Calculated properties

According to r2SCAN, CdPtAgAu5 in Immm has a near-Fermi-level density of states (DOS, window half-width ≈ 0.4 eV) of 0.306 states/eV per atom, a highest Γ-point phonon frequency of the simulation cell of 162.7 cm-1 and an E_mix (ref. Pt2AgAu5 and Cd2AgAu5, both I4/mmm) of -3.790 meV atom⁻¹.
At the MS2 level, RbSnAs in R3m shows a cell volume per atom of 33.6 Å3/atom.
At the BLYP level, Au2NiSn in P4/mmm shows a ΔHf of 0.20 eV per atom.
According to HSE06, LaAlPAs in Cm has a mean distance between the lanthanum site and the 4 closest atoms of 2.969 Å.
At the mBJ level, gallium arsenate in I-4 (remark: doubtful) shows a harmonic average of the effective mass of holes over crystal directions of 6.121 m_0.
According to r2SCAN+SOC, Mg4IrPdGe2 in P-6m2 has a cell volume per atom of 17.5 Å3/atom.
At the LDA level, FeSi2 in P4/mmm (+2% uniaxial strain along [001], other dimensions held) shows a near-Fermi-level density of states (DOS, window half-width ≈ 0.2 eV) of 0.398 states/eV per atom, a mean Fermi velocity ⟨vF⟩ of 2.542 10⁵ m/s, an elastic strain energy of 7.126 meV atom⁻¹ and a uniaxial stress σ (positive in tension) of 9.332 GPa.
At the r2SCAN level, Ba4Sn2SeS7 in P1 shows a cell volume per atom of 30.8 Å3/atom.
According to PET-OMat-S (machine-learned potential), Zr4Sn2CN in P-3m1 has a cell volume per atom of 17.8 Å3/atom.
According to PBEsol, CaAg2SiS3Se in P1 has a lowest Γ-point phonon frequency excluding acoustic modes (imaginary reported as negative) of 40.81 cm-1.
At the SevenNet-0 (machine-learned potential) level, LaZnSn2 in P4/nmm shows a lowest Γ-point phonon frequency excluding acoustic modes (imaginary reported as negative) of 34.37 cm-1.
According to HSE06, Ba2CaH6 in Fm-3m has a lowest Γ-point phonon frequency excluding acoustic modes (imaginary reported as negative) of -331.0 cm-1.
According to HISS, MgHgZnSe3 in Cm has an effective mass of electrons of 0.15 m_0.
At the SevenNet-0+D3(BJ) (machine-learned potential) level, Rb2AuCl in R-3m (remark: doubtful: it relaxed to a cell whose proportions differ from the given one's by over 8%) shows a cell volume per atom of 38.9 Å3/atom.
At the GFN1-xTB (tight binding) level, Ge3Si7 in R3m (+0.75% biaxial strain in the (0001) plane) shows a cell volume per atom of 22.9 Å3/atom.
According to HISS, LuPd2Ag in P4/mmm (remark: without LO-TO splitting) has a maximum zone-center phonon frequency (no LO-TO splitting) of 172 cm-1.